DFT results

Crystal & Symmetry & System & Theory & Remark & Substitution energy E$_{sub}$ [eV] \\
\hline
As2 Ga2 In5 Sb5 & #8 & substitutional Mg impurity at the In site (site 3 of 5), 1 in 15 & rev-vdW-DF2 & doubtful: it includes the strain energy of another functional's geometry & -0.03 \\
cubic inverse perovskite Ca$_{3}$GeO & - & substitutional Se impurity at the O site, 1 in 8 & DFT (r2SCAN) & - & 5.22 \\
Ge1 Hf2 & #140 & substitutional Cd impurity at the Ge site, 1 in 8 & hybrid DFT (HSE06) & - & 2.99 \\
P1 Sb1 Sn1 Zn1 & #24 & substitutional O impurity at the P site, 1 in 8 & MACE-MPA-0 (machine-learned potential) & - & -1.46 \\
O8 Ta2 Zn3 & #15 & substitutional H impurity at the O site (site 3 of 4), 1 in 16 & DFT (r2SCAN) & - & 5.63 \\
Cl1 Ga4 La3 & #140 & substitutional F impurity at the Cl site, 1 in 4 & SevenNet-0 (machine-learned potential) & - & -1.64 \\
orthorhombic silver aluminum oxide & - & substitutional Ta impurity at the Ag site, 1 in 8 & DFT-PBEsol & - & 0.06 \\
Ba2TaRuO6 & Cmmm & Cl substituting for O (next to 2 Ru), 1 in 18 & DFT (LDA) & doubtful: it includes the strain energy of another functional's geometry & 2.63 \\